Crystal & Space group & Case & Theory & Remark & Result & measured \\
\hline
hexagonal Al3 As2 Sb1 & #186 & (10-10) facet, 10.7-Å-thick slab & WC & doubtful: it includes the strain energy of another functional's geometry & surface energy 0.6 J/m2 & - \\
FrLiZnPo2 & I-4m2 & - & r2SCAN & - & heat of formation -0.8 eV atom⁻¹ & - \\
rhombohedral Ge1 In1 Te2 & #166 & - & r2SCAN & - & unit-cell parameter a 4.307 angstrom; lattice parameter c 21.16 angstrom; theoretical density 6.487 g/cm3; average nearest-neighbor distance ⟨dNN⟩ 3.024 angstrom; minimum interatomic distance 3.000 angstrom & - \\
trigonal Hf2 S4 Se2 Zr1 & #164 & neutral antisite Zr on the Hf sublattice, 36-atom simulation cell, with respect to the elemental phases & rev-vdW-DF2 & doubtful & E_f 0.0 eV & - \\
rhombohedral Pd1 Pt2 Sr4 & #166 & - & vdW-DF-C09 & - & average volume per atom 27 Å³ per atom & - \\
orthorhombic tin monoxide (SnO) & #29 & two-dimensional (2D) nanosheet, 1 layer thick & rVV10 & - & electron effective mass 0.71 mₑ & - \\
orthorhombic Hf1 N1 Zr2 & #36 & (100) facet, 4.8-Å-thick slab & r2SCAN & - & computed Eg 0.0 eV & - \\
orthorhombic Ba1 Mg2 Mn1 Se4 & #63 & - & HSE06 & - & computed widest gap in the density of states around EF 2.561 eV; computed ε(lowest unoccupied) − ε(highest occupied) 2.561 eV; max. atomic spin moment ms 4.382 μB & - \\
tetragonal Ag4 Se5 Sn1 & #87 & neutral antisite Se on the Ag sublattice, 40-atom supercell & LDA & - & electronic DOS in a window of about ±0.4 eV centered on the Fermi energy 0.435 states/eV per atom & - \\
tetragonal Fe1 Pt9 Rh2 & #123 & Mn replacing Fe, 1/4 substitution & r2SCAN & - & substitutional energy -0.8 eV & - \\
rhombohedral Al2 Cu1 Ti1 & #166 & (11-20) facet, 4.2-Å-thick slab & r2SCAN & - & electronic DOS in a window of about ±0.2 eV centered on the Fermi energy 0.804 states/eV per atom & - \\
hexagonal zinc telluride (ZnTe) & #181 & - & HSE06 & - & computed widest gap in the density of states around EF 1.365 eV; computed ε(lowest unoccupied) − ε(highest occupied) 1.365 eV & ZnTe (F-43m): band gap 2.28 eV (298 K) \\
triclinic Ca2 O8 Ru3 & #1 & P replacing O (site 7 of 8), 1/16 substitution & TM & doubtful: the moment doesn't fit the electron count, so bands are partly filled on this k-mesh & total spin magnetic moment of the cell 5.715 μB; max. atomic spin moment ms 1.364 μB & - \\
tetragonal Ni1 Pt3 Si4 Sr2 & #115 & - & r2SCAN & - & average volume per atom 18 Å³ per atom & - \\
Ta2Ge & Pnma & (100) surface, 6.8 Å film & HSE06 & - & work function Φ 3.4 eV & - \\
rhombohedral Ba1 Cu2 Rh1 & #160 & - & PBEsol & - & frequency of the lowest Γ-point optical mode (negative values denote imaginary frequencies) 41.75 cm^-1 & - \\
monoclinic B1 Ca1 Ir1 & #12 & Sr replacing Ca, 1/12 substitution & PBEsol & - & substitutional energy 0.1 eV & - \\
tetragonal Al1 Ga1 Sb2 & #122 & B replacing Al, 1/10 substitution & r2SCAN & - & substitutional energy 1.9 eV & - \\
monoclinic As1 Ga3 N1 Sb1 & #8 & neutral antisite Sb on the Ga sublattice (site 1 of 3), 36-atom supercell & PBEsol & - & electronic DOS in a window of about ±0.4 eV centered on the Fermi energy 0.194 states/eV per atom & - \\
monoclinic Cd2 Hg1 Se2 Te1 & #8 & neutral Te vacancy, 36-atom supercell & r2SCAN+D4 & - & computed widest gap in the density of states around EF 0.910 eV; computed ε(lowest unoccupied) − ε(highest occupied) 0.910 eV & - \\
tetragonal Co4 Sn6 Y1 & #121 & (100) facet, 9.9-Å-thick slab & PBEsol & - & work function Φ 4.3 eV & - \\
cubic Br6 Cs2 Ta1 & #225 & neutral Cs vacancy, 36-atom supercell & r2SCAN+SOC & - & electronic DOS in a window of about ±0.4 eV centered on the Fermi energy 0.659 states/eV per atom & - \\
tetragonal Cu1 Mo1 & #123 & (110) facet, 9.0-Å-thick slab & SCAN+rVV10 & doubtful: it includes the strain energy of another functional's geometry & surface energy 2.8 J/m2 & - \\
Mg2Zn4S5Se & Cm & - & HSE06 & - & unit-cell parameter a 14.52 angstrom; unit cell dimension b 3.926 angstrom; lattice parameter c 9.346 angstrom & - \\
orthorhombic Cu1 Fe2 Pd6 & #69 & - & PBEsol & - & bulk modulus B0 188 GPa & - \\
cubic In7 Pd3 & #229 & Bi replacing Pd, 1/12 substitution & r2SCAN & doubtful & substitutional energy 2.8 eV & - \\
tetragonal Ag1 Al1 Zr2 & #123 & - & HSE06 & - & electronic DOS in a window of about ±0.4 eV centered on the Fermi energy 0.648 states/eV per atom & - \\
tetragonal Cs3 Rb1 Te2 & #115 & neutral Cs vacancy (site 1 of 3), 24-atom simulation cell, with respect to the elemental phases & HSE06 & doubtful: it includes the strain energy of another functional's geometry & E_f 2.9 eV & - \\
tetragonal Fe4 Ge6 Hf1 & #121 & - & HISS & - & computed Eg 0.8 eV & - \\
D019 Ti3Sn & P63/mmc & Mn substituting for Sn, 16.7% Mn & HSE06 & - & spin polarization P close to the Fermi level 5.20 %; total spin magnetic moment of the cell 4.607 μB; max. atomic spin moment ms 4.284 μB & - \\
tetragonal Al5 Ti2 & #139 & neutral Ti vacancy, 35-atom supercell & WC & - & electronic DOS in a window of about ±0.4 eV centered on the Fermi energy 0.665 states/eV per atom & - \\
cubic H6 Lu1 Na1 Ru1 & #216 & neutral Na vacancy, 36-atom supercell & BLYP & - & total spin magnetic moment of the cell 0.999 μB; max. atomic spin moment ms 0.229 μB & - \\